- Ca4ZnO5 in I4/m: NEVPT2 d–d excitation energy to the ³T_2(F) state of nickel(II) 0.83 eV, Ni²⁺ ³T_1(F) absorption band energy 1.48 eV, ligand-field excitation energy to the ³T_1(P) state of nickel(II) 3.11 eV
- Ni2PtRhO8 in P2/m: DFT-r2SCAN mean atomic volume 9.6 Å³/atom
- CdSnSe2 in R-3m: DFT-r2SCAN mean atomic volume 25.2 Å³/atom
- Ti8Al23 in P-4m2, no spin: DFT-r2SCAN mean atomic volume 16.1 Å³/atom